compound  symmetry  case  method  result  expt.
NiAs-type CoSb  -  -  DFT (r2SCAN)  density 9.08 g/cm³; states at Fermi level 0.60 per eV per atom  density = 8.8 g/cm³
Al$_{3}$Mo  Immm  no spin  DFT (r2SCAN)  density 4.93 g/cm³; cohesive energy 4.39 eV/atom; states at Fermi level 0.822 per eV per atom  -
LiWN2  P63/mmc  -  DFT (r2SCAN)  density 9.38 g/cm³; energy above competing phases 109 meV/atom  -
In$_{2}$Na$_{4}$H  Cmmm  -  r2SCAN+rVV10  density 3.26 g/cm³; cohesive energy 1.91 eV/atom; states at Fermi level 0.341 per eV per atom  -
AlAsCl6  P-3  -  r2SCAN+rVV10  density 2.61 g/cm³; energy above competing phases 23 meV/atom; cohesive energy 3.19 eV/atom  -
Li$_{2}$PoF$_{6}$  P-31m  -  DFT (r2SCAN)  density 5.28 g/cm³; cohesive energy 3.91 eV/atom  -
Ni$_{2}$Ca  P6/mmm  -  DFT (r2SCAN)  density 4.92 g/cm³; energy above competing phases 113 meV/atom; cohesive energy 3.80 eV/atom; states at Fermi level 0.79 per eV per atom  -
NaSnSO$_{4}$F  P-1  -  r2SCAN+rVV10  density 3.80 g/cm³; energy above competing phases 70 meV/atom; cohesive energy 4.41 eV/atom  -
Al$_{2}$Ga$_{2}$Sr  I4/mmm  -  r2SCAN+rVV10  density 4.50 g/cm³; energy above competing phases -34 meV/atom; cohesive energy 3.54 eV/atom; states at Fermi level 0.27 per eV per atom  -
GaLuF$_{6}$  Fm-3m  -  DFT (r2SCAN)  density 4.61 g/cm³; energy above competing phases 32 meV/atom; cohesive energy 5.17 eV/atom  -
BiBa$_{2}$RbO  P4/mmm  -  r2SCAN+rVV10  density 6.05 g/cm³; energy above competing phases 40 meV/atom; cohesive energy 3.79 eV/atom  -
Li$_{2}$NaBr$_{3}$  Cmc2$_{1}$  -  DFT (PBEsol)  density 2.81 g/cm³  -